{"compound": "MgCd2Zn3O6", "space_group": "Cm", "system": "neutral Cd-on-Zn antisite (site 1 of 3), 36-atom cell", "method": "HSE03", "computed widest gap near the Fermi level [eV]": 1.748, "computed gap between filled and empty levels [eV]": 1.748}
{"compound": "(0001) beta-trisilicon tetranitride surface", "system": "7.3 Å film", "experiment": "Si3N4 (amorphous): electron affinity 2.1 eV", "method": "PBEsol+D3(BJ)", "electron affinity [eV]": 3.89}
{"compound": "SiGeC2O8", "space_group": "P1", "method": "DFT (PBE)", "remark": "doubtful", "hole mass (harmonic mean over directions) [m_e]": 4.669}
{"compound": "Zr3C2N", "space_group": "P-31m", "system": "O atom occupying a C lattice site (OC) (site 1 of 3), 1 in 12", "method": "DFT (r2SCAN)", "substitution energy [eV]": -4.52}